hexagonal Ta3C2N (P6_3/mmc, no. 194) | r²SCAN | volumetric mass density 14.51 g/cm^3 | energy relative to competing phases 107 meV atom⁻¹ | E_coh 8.12 eV/atom | N(EF) 0.36 per eV per atom
tetragonal Sc3Al4Se (P4/mmm, no. 123) | r²SCAN | volumetric mass density 3.46 g/cm^3 | energy relative to competing phases 83 meV atom⁻¹ | E_coh 4.40 eV/atom | N(EF) 0.39 per eV per atom
monoclinic Co2MnGa2O8 (C2/m, no. 12) | r²SCAN+U | volumetric mass density 5.51 g/cm^3 | energy relative to competing phases 37 meV atom⁻¹
tetragonal AcB4 (P4/mbm, no. 127) | r²SCAN | volumetric mass density 7.46 g/cm^3 | energy relative to competing phases 88 meV atom⁻¹ | E_coh 6.14 eV/atom | N(EF) 0.11 per eV per atom